Computed values

La$_2$Ni$_4$AlSi$_3$ [#115] was studied in DFT (r2SCAN), where its imaginary part of the interband dielectric function at 0.5 eV equals 89, its imaginary part of the interband dielectric function at 0.75 eV equals 39, its imaginary part of the interband dielectric function at 1 eV equals 23, its imaginary part of the interband dielectric function at 1.25 eV equals 17, its imaginary part of the interband dielectric function at 1.5 eV equals 14 and its imaginary part of the interband dielectric function at 2 eV equals 14.